DFT results

HSE06 hybrid DFT gives V_O close to the interface of SiO$_2$ with unstrained Si$_{0.5}$Ge$_{0.5}$(001) (distance to interface 1 = 0.0 Å, in a-SiO$_2$, Si coordination number 2) (remark: one site in one model; shallow levels aren't counted) a stable charge state for E$_F$ from E$_V$ to E$_C$ in Si$_{0.5}$Ge$_{0.5}$ of 0.00 e.